transition-state theory on optB88-vdW//r²SCAN+rVV10 run on bare W(110), reaction Hf(NMe2)4 → C8H23HfN4* + H* (by C-H scission; Hf(NMe2)4 = tetrakis(dimethylamido)hafnium) at a full inhibitor layer of C6H6 (bound by C6H6 → C6H5* + ½ H2; 2.7 per nm²), 1.48 nm² cell, gas at 10 Pa (remark: not checked against measurements; with estimated vibrations) finished: Arrhenius activation energy of the reaction from the adsorbed state (250 °C) = 1.36 eV, log10 of the rate constant of the reaction from the adsorbed state in s⁻¹ (250 °C) = -4.6, log10 of the reaction probability per collision (250 °C) = -14.3
ωB97M-V//ωB97X-D3(BJ) run on gas-phase dissociation HfCp(NH2)2⁺ → Hf(NH2)2⁺ + Cp (remark: not checked against measurements) finished: dissociation energy at 0 K = 5.12 eV
CCSD(T)//PBE0-D3(BJ) run on gas-phase reaction Ge(OEt)4 + H2S → Ge(OEt)3(SH) + EtOH (remark: not checked against measurements) finished: reaction enthalpy at 298 K = 1.6 kJ/mol
RPBE ΔSCF on r²SCAN+rVV10 geometries run on bare TiN(100), F atom (bonded to Mo; 2.7 Å above the adsorbate-free surface's top heavy atom) of intact adsorbed MoF6, coverage 0.86 per nm² (remark: not checked against measurements) finished: core-level F 1s binding-energy shift (relative to F bonded to Mo in gaseous MoF6, after adding the adsorbate-free surface's work function) = -6.90 eV
PBEsol on rescaled r²SCAN geometries run on cubic RuSi (Pm-3m, No. 221), freestanding 1.09 nm (111) film, 13 atomic layers, both faces Si-terminated (remark: this method missed its lab check on elements' work functions) finished: work function = 5.13 eV
HSE06 on r²SCAN geometries run on amorphous indium gallium oxide with an atomic In:Ga ratio of 3:1, O atom (bonded to 1 In and 2 Ga; 3.61 Å from the defect) at interstitial H (charge +1; as a hydroxyl; nearest metals In at 2.5 Å, In at 2.7 Å, In at 2.7 Å, In at 2.9 Å and In at 3.0 Å) (remark: such values missed their lab check; a learned potential made the glass; includes a lasting rearrangement of the glass) finished: quadrupole coupling C_Q of ¹⁷O = -5.09 MHz
ωB97X-D3(BJ) run on gaseous MnCl(CO)3⁻, doublet, anion of: tricarbonylchloromanganese finished: Mn-Cl distance = 2.243 Å, shortest Mn-C distance (center to ligand) = 1.769 Å, longest Mn-C distance (center to ligand) = 1.798 Å, smallest C-Mn-C angle = 89 degrees, largest C-Mn-C angle = 100 degrees, smallest C-Mn-Cl angle = 117 degrees
r²SCAN-D4//ωB97X-D3(BJ) run on electron-impact cracking of FeBr2(CO)2 gas to FeBr(CO)2⁺ + Br + 2e⁻ (remark: not checked against measurements) finished: thermochemical threshold energy at 0 K = 10.77 eV